Computed values

o-hafnium(IV) oxide (Pca21), substitutional In on the Hf site (In(Hf)), net spin 1 μB at charge 0 and 0 μB at charge -1
functional: HSE06
remark: the same atoms are lower as another defect; from an extrapolated curve; such values missed their lab check
relaxation energy (charge 0, from the geometry of charge -1): 0.97 eV
Huang Rhys factor (charge 0, from the geometry of charge -1): 31